Computed values

ScPtIn (space group P-62m) by r²SCAN → minimum over directions of the r2SCAN phonon-limited resistivity ρ at room temperature 31.76 μΩ-cm, maximum-to-minimum directional resistivity ratio from the r²SCAN functional 2.26, Ziman resistivity ρe-ph at T = 77 K (r²SCAN) 9.53 μΩ-cm, r2SCAN relative temperature coefficient of the electron-phonon resistivity, d(ln ρ)/dT, at room temperature 0.352 % per K, Drude relaxation time at room temperature (r2SCAN) 6.8 fs, intraband plasma energy at the r2SCAN level 3.77 eV